Computed values

hexagonal B2 Rh3 Sc1 (space group P6/mmm, No. 191) by r2SCAN -> mean Bader charge on scandium atoms 1.53 e, mean Bader charge on rhodium atoms -0.50 e, mean Bader charge on boron atoms -0.02 e
tetragonal Ba2 Pt4 Sn3 Y1 (space group P-4m2, No. 115) by r2SCAN -> mean Bader charge on barium atoms 1.28 e, mean Bader charge on yttrium atoms 1.66 e, mean Bader charge on platinum atoms -1.33 e, mean Bader charge on tin atoms 0.36 e
tetragonal Hg1 Li1 P1 S4 (space group I-4, No. 82) by r2SCAN -> mean Bader charge on lithium atoms 0.89 e, mean Bader charge on mercury atoms 0.64 e, mean Bader charge on phosphorus atoms 1.61 e, mean Bader charge on sulfur atoms -0.78 e
C23H18Ag2N12 (space group P1) by r2SCAN+rVV10 -> mean Bader charge on silver atoms 0.70 e, mean Bader charge on carbon atoms 0.56 e, mean Bader charge on nitrogen atoms -1.31 e, mean Bader charge on hydrogen atoms 0.08 e
orthorhombic Co6 Fe5 Ga1 (space group Immm, No. 71) by r2SCAN -> mean Bader charge on iron atoms 0.29 e, mean Bader charge on cobalt atoms -0.27 e, mean Bader charge on gallium atoms 0.15 e
orthorhombic Al1 Ni1 Ru1 Y2 (space group Imm2, No. 44) by r2SCAN -> mean Bader charge on yttrium atoms 1.55 e, mean Bader charge on nickel atoms -1.63 e, mean Bader charge on ruthenium atoms -2.39 e, mean Bader charge on aluminum atoms 0.92 e
BaLaON (space group Pmc21) by r2SCAN -> mean Bader charge on barium atoms 1.39 e, mean Bader charge on lanthanum atoms 1.84 e, mean Bader charge on oxygen atoms -1.45 e, mean Bader charge on nitrogen atoms -1.78 e
monoclinic Cd1 O6 Pt1 Sr2 (space group P21/c, No. 14) by r2SCAN -> mean Bader charge on strontium atoms 1.63 e, mean Bader charge on cadmium atoms 1.35 e, mean Bader charge on platinum atoms 1.95 e, mean Bader charge on oxygen atoms -1.09 e
orthorhombic In1 Rh6 Sc5 (space group Immm, No. 71) by r2SCAN -> mean Bader charge on scandium atoms 1.58 e, mean Bader charge on rhodium atoms -1.38 e, mean Bader charge on indium atoms 0.37 e
orthorhombic Ba1 Cu3 O4 (space group Cmmm, No. 65) by r2SCAN -> mean Bader charge on barium atoms 1.59 e, mean Bader charge on copper atoms 1.07 e, mean Bader charge on oxygen atoms -1.20 e
monoclinic Ag2 Ba4 Pd1 (space group C2/m, No. 12) by r2SCAN -> mean Bader charge on barium atoms 0.93 e, mean Bader charge on palladium atoms -1.64 e, mean Bader charge on silver atoms -1.04 e
trigonal Ca1 H8 Mg2 Ru1 (space group P-3m1, No. 164) by r2SCAN -> mean Bader charge on calcium atoms 1.56 e, mean Bader charge on magnesium atoms 1.68 e, mean Bader charge on ruthenium atoms -0.34 e, mean Bader charge on hydrogen atoms -0.57 e
Ba4Zn4Al (space group P42/n) by r2SCAN -> mean Bader charge on barium atoms 1.02 e, mean Bader charge on zinc atoms -1.05 e, mean Bader charge on aluminum atoms 0.14 e
tetragonal ordered CaIn0.2Ga0.8 (space group P4/mmm, No. 123) by r2SCAN -> mean Bader charge on calcium atoms 1.30 e, mean Bader charge on indium atoms -1.22 e, mean Bader charge on gallium atoms -1.32 e
Na2PtIr2S6 (space group C2/m) by r2SCAN -> mean Bader charge on sodium atoms 0.87 e, mean Bader charge on platinum atoms 0.51 e, mean Bader charge on iridium atoms 0.60 e, mean Bader charge on sulfur atoms -0.58 e
monoclinic C3 Hf2 W2 (space group C2/m, No. 12) by r2SCAN -> mean Bader charge on hafnium atoms 1.90 e, mean Bader charge on tungsten atoms 0.93 e, mean Bader charge on carbon atoms -1.89 e